First-principles data

Formula & Space group & System & Functional & V/N [Å^3/atom] \\
\hline
Al4 As2 P1 Sb1 & P$\bar{4}$2m & -1.2% uniaxial strain parallel to [110] & GFN1-xTB (tight binding) & 22.3 \\
Cr7 Mo1 & I4/mmm & biaxially strained by -1% in the (001) plane & PBEsol & 11.6 \\
Au2 Cu1 Nb3 Zn6 & Cmmm & -3.6% uniaxial strain parallel to [010] & r2SCAN & 15.2 \\
As4 Ca1 W1 Zn2 & I$\bar{4}$2m & - & vdW-DF2 & 28.4 \\